Simulation summary

[DFT-PBEsol] Ru2BC3 in Fmm2 (remark: doubtful: the cell and its end members may not have kept one structure): energy of mixing from RuB2 and RuC2 in the Pmmn structure = 86.29 meV/atom